DFT results

Calculations on a germanium vacancy close to the interface between SiO₂ and Si₀.₇₅Ge₀.₂₅(110) strained to the Si lattice constant (6.8 Å into Si₀.₇₅Ge₀.₂₅ from interface 1, local environment 1 Ge + 3 Si) with HSE06 (remark: one site in one model; this method missed its lab check) yield an isotropic 29Si hyperfine splitting constant of the atom bearing the most spin density, in the +1 charge state of -267.6 MHz. With HSE06, we obtain for interstitial Si near the interface of HfO2/SiO2 on Si(001) (2.6 Å into the amorphous SiO2 from interface 1, the upper (001) face of Si against SiO2, bonded to 2 O at charge +2, bonded to 1 O + 2 Si at charge -2) (remark: one site in one model; this method missed its lab check) an isotropic 29Si hyperfine splitting constant of the atom bearing the most spin density, in the +1 charge state of -69.8 MHz. Calculations on a Ga dangling bond (backed by three N) with the Ga replaced by Si, near the interface of SiO₂ on the polar faces of Al₀.₂₅Ga₀.₇₅N (interface 1: metal-face Al₀.₂₅Ga₀.₇₅N(0001)/SiO₂, 0.5 Å into Al₀.₂₅Ga₀.₇₅N) with HSE06 (remark: one site in one model; this method missed its lab check) yield an isotropic 29Si hyperfine splitting constant of the atom bearing the most spin density, in the +1 charge state of -949.0 MHz. With HSE06, we obtain for a near-interface hydrogen interstitial in SiO₂/4H-SiC(1-100) (depth of 5.6 Å in amorphous SiO₂ from interface 2, 1 O neighbor(s) in charge state +1, 1 O neighbor(s) in charge state -1) (remark: one site in one model; the H stays a proton, with its electrons on the stack's own atoms; this method missed its lab check) an isotropic 29Si hyperfine splitting constant of the atom bearing the most spin density, in the 0 charge state of -1305.1 MHz. Calculations on N on Si's site with added H near the interface of nitrided SiO2 on Si(001) (z = 7.6 Å into Si, with z = 0 at interface 1) with HSE06 (remark: one site in one model; this method missed its lab check) yield an isotropic 29Si hyperfine splitting constant of the atom bearing the most spin density, in the +1 charge state of -93.7 MHz. Calculations on oxygen vacancy with incorporated chlorine near the interface between amorphous La₂O₃ and the amorphous SiO₂ beneath it (0.5 Å into the a-La₂O₃ from interface 1) with HSE06 (remark: one site in one model; its depth differs with its charge; this method missed its lab check) yield an isotropic 29Si hyperfine splitting constant of the atom bearing the most spin density, in the 0 charge state of -1151.7 MHz.